| formula | symmetry | system | functional | result |
|---|---|---|---|---|
| K$_2$CdGeS$_4$ | C2 | - | SG4 | hole mass (harmonic mean over directions) 0.988 m_e |
| AgTlSnF$_6$ | P312 | - | DFT-r2SCAN | electron effective mass 0.66 electron masses |
| BeCd$_2$Se$_3$ | P3m1 | - | MS0 | formation energy -0.61 eV per atom |
| CaNi$_2$As$_2$ | I4/mmm | - | PET-OMat-S (machine-learned potential) | volume 16.7 Å³ per atom |
| WP$_2$ | Cmc2$_1$ | under biaxial strain of +2% in the (001) plane | DFT-HSE06 | density of states within about 0.2 eV of the Fermi level 0.158 states/eV per atom; energy relative to the unstrained cell 15.72 meV/atom; mean in-plane stress, positive in tension 8.429 GPa |
| Cs$_2$VMnF$_6$ | Fm$\bar{3}$m | keeping the Rb$_2$VMnF$_6$ lattice | HLE16 | largest spin moment on one atom 4.733 μB |
| WMoSi$_2$C$_4$ | P3m1 | uniaxial ε_[0001] = +2%, ε$_⊥$ = 0 | DFT-r2SCAN | mean distance to the nearest neighbour 1.938 Å; shortest distance from C to its first shell of neighbours 1.893 Å; longest distance from C to its first shell of neighbours 2.149 Å |
| Mg$_3$Y$_3$IrSi$_2$ | P$\bar{6}$2m | - | PET-OMat-S (machine-learned potential) | bulk modulus 77 GPa |
| Na2AgTlCl6 | No. 146 | - | PET-OMat-S (machine-learned potential) | volume 26.3 Å³ per atom |
| CaMgO$_2$ | Pmmn | under biaxial strain of +2.4% in the (001) plane | DFT-HSE06 | theoretical band gap 5.57 eV |
| Ga5In3P8 | P3m1 | - | DFT-PBEsol | theoretical band gap 0.62 eV |
| Cu2InAlTe4 | I-4 | - | DFT-PBEsol | bulk modulus 54 GPa |